{"formula": "TaH(CH3)2Cl2 + BH3 → TaH2(CH3)Cl2 + BH2CH3 ligand-exchange transition state in the gas phase", "case": "singlet path, step 2 of 2", "xc": "ωB97X-D3(BJ)", "B-C distance (bond that the reaction forms) [Å]": 1.66, "B-C Mayer bond order (bond that the reaction forms)": 0.87}